Calculated properties

With r2SCAN, we obtain for ScGaO3 [C2/m, #12] (remark: doubtful) a hole mass (harmonic mean over directions) of 1.878 m_e.

Calculations on Cu2Sb-type manganese aluminum germanide with r2SCAN yield a lowest optical phonon at the zone centre (negative if imaginary) of 122.8 cm⁻¹.

Calculations on carbon dioxide (CO2) [C2, #5] (under biaxial strain of -2% in the (001) plane) with r2SCAN yield an energy relative to the unstrained cell of 7.126 meV/atom and a mean in-plane stress, positive in tension of -6.366 GPa.

With r2SCAN+D4, we obtain for CsRb4Cl5 [Immm, #71] (remark: without LO-TO splitting) a top optical phonon of 154 cm⁻¹.

Calculations on InAl2P2As [Imm2] with r2SCAN yield a shear modulus (Hill average) of 43.37 GPa, a Young's modulus (Hill average) of 109.9 GPa, a Poisson's ratio (Hill average) of 0.267, a Vickers hardness (empirical estimate) of 6.549 GPa and a longitudinal speed of sound in a polycrystal of 6.068 km/s.

Calculations on NiPt [R-3m, #166] (+2.25% equibiaxial strain in (10-10), other strain components zero) with CHGNet 0.3.0 (machine-learned potential) yield a lowest optical phonon at the zone centre (negative if imaginary) of 33.42 cm⁻¹.

With r2SCAN, we obtain for In3GaP2Sb2 [Cm] an energy of formation of -0.28 eV per atom.

With PET-OMat-S (machine-learned potential), we obtain for BaAgAl2 [R-3m, #166] a bulk modulus of 40 GPa.

Calculations on Be2CdZn2Te5 [I-4m2, #119] with r2SCAN+D4 yield a hole mass (harmonic mean over directions) of 0.297 m_e.

With r2SCAN, we obtain for LiBrF2 [P63/mmc, #194] (remark: doubtful) a mean electronic relative permittivity of 2.645 and a long-wavelength refractive index (mean over directions) of 1.626.

Calculations on CsRbZn2As2 [P-3m1, #164] with PBEsol yield a bulk modulus of 34 GPa.

Calculations on Sn2Pb3Se2Te3 [R3m, #160] (uniaxial [1-100] strain of -2.4%) with PBEsol yield an energy relative to the unstrained cell of 2.947 meV/atom and a uniaxial stress, positive in tension of -1.270 GPa.

Calculations on RaTe3 [P-421m, #113] with r2SCAN (remark: doubtful) yield a static permittivity of 17.0.

With HSE06, we obtain for Ru3As10P2 [P-1, #2] a mean distance from As to its 4 nearest neighbours of 2.435 Å.

With r2SCAN, we obtain for Rb2KTeH [P4/mmm, #123] a volume of 33.8 Å³ per atom.

With r2SCAN, we obtain for RuNiGaSi [Pmmm] a volume of 12.3 Å³ per atom.

With HISS, we obtain for Rb2SiGeH6 [Pm, #6] a bulk modulus of 11 GPa.

With PBEsol, we obtain for CdZn4S5 [R3m, #160] (under +3.6% shear between [0001] and [11-20]) an energy relative to the unstrained cell of 2.004 meV/atom and a shear stress of 0.882 GPa.

Calculations on Rb2K3AuO2Te [Pmm2, #25] with PBEsol (remark: doubtful) yield a mean electron mass of 0.90 electron masses.

Calculations on EuNiZnAl2 [Fmm2, #42] with vdW-DF2 yield a volume of 19.9 Å³ per atom.

Calculations on Ti4CoNi7 [P2/m, #10] with TM yield a density of states within about 0.4 eV of the Fermi level of 1.271 states/eV per atom.

With B3LYP, we obtain for BaLa2ZnSe5 [I4/mcm, #140] (in the BaLa2ZnS5 lattice) a calculated smallest direct gap of 1.984 eV.

With r2SCAN+D3(BJ), we obtain for Ge4SF6 [R3, #146] a volume of 17.8 Å³ per atom.

With PBEsol, we obtain for Cd2Al2O5 [R3m, #160] (remark: doubtful: two programs disagree under PBEsol) a calculated band gap of 0.40 eV.

With r2SCAN, we obtain for alpha-Sr2VO4 [I4/mmm, #139] (+3% equibiaxial strain in (001), other strain components zero) a net moment of 0.14 μB per atom.

Calculations on BaCa3Si8 [R32, #155] with HSE06 yield a bulk modulus of 65 GPa.

With PBEsol, we obtain for TaMoW6 [P4/mmm] a shear modulus (Hill average) of 145.8 GPa, a Young's modulus (Hill average) of 377.2 GPa, an elastic constant C11 of 494.6 GPa, an elastic constant C12 of 227.6 GPa, an elastic constant C13 of 191.8 GPa and an elastic constant C33 of 531.7 GPa.

With PET-OMAD-S (machine-learned potential), we obtain for Sc6GaN7 [I4/mmm, #139] an elastic constant C44 of 162.2 GPa, a Poisson's ratio (Hill average) of 0.181, a longitudinal speed of sound in a polycrystal of 9.181 km/s, a transverse speed of sound in a polycrystal of 5.732 km/s and an elastic Debye temperature of 847.0 K.

Calculations on Li2InRhO4 [P2/m, #10] with DD-r2SCANH yield a calculated band gap of 3.87 eV.

Calculations on W3TiSe4Te4 [Pmm2, #25] with r2SCAN yield a density of states within about 0.4 eV of the Fermi level of 0.349 states/eV per atom.

With r2SCAN, we obtain for Ba2AuAs [R-3m, #166] (remark: doubtful) a hole mass (harmonic mean over directions) of 1.171 m_e.

Calculations on SrPdAl3 [I4mm, #107] (under +1.12% shear between [001] and [110]) with HISS yield a density of states within about 0.2 eV of the Fermi level of 0.332 states/eV per atom, an energy relative to the unstrained cell of 0.219 meV/atom and a shear stress of 0.364 GPa.